Calculated properties

p(2×2) asymmetric-dimer phase of clean Si0.5Ge0.5(100), N atom (bonded to 2 H and N, and to Si of the surface) of intact adsorbed N2H4, areal coverage of 0.82 per square nanometer
functional: r2SCAN+rVV10
remark: one random arrangement of the alloy
length of the N–H bond: 1.02 angstrom
bond length d(N-N): 1.46 angstrom
N–Si bond length to the surface: 1.94 angstrom
vertical offset Δz from the highest non-H atom of the pre-adsorption surface: 1.1 angstrom

hydroxylated monoclinic HfO2 (-111) facet with 2.3 terminal OH and 2.3 μ-OH groups per nm², N atom (bonded to H, and to O and 2 Hf of the surface) of intact adsorbed NH, areal coverage of 0.76 per square nanometer
functional: r2SCAN+rVV10
length of the N–H bond: 1.02 angstrom
N–O bond length to the surface: 1.48 angstrom
shortest N–Hf bond length to the surface: 2.16 angstrom
d_max(N–Hf) to the surface: 2.31 angstrom
vertical offset Δz from the highest non-H atom of the pre-adsorption surface: -0.3 angstrom

H-covered Ru(0001) (θ = 1 ML, fcc sites), N atom (in C12H33HfN4, which has no bond to the surface; bonded to H, 2 C and Hf) of reacted Hf(NEtMe)4 (turned into C12H33HfN4 (with H from the slab, with no bond to the surface)), areal coverage of 0.63 per square nanometer
functional: r2SCAN+rVV10
remark: other products may be lower
length of the N–H bond: 1.04 angstrom
shortest N–C bond: 1.49 angstrom
longest N–C bond length: 1.50 angstrom
length of the N–Hf bond: 2.34 angstrom
vertical offset Δz from the highest non-H atom of the pre-adsorption surface: 3.5 angstrom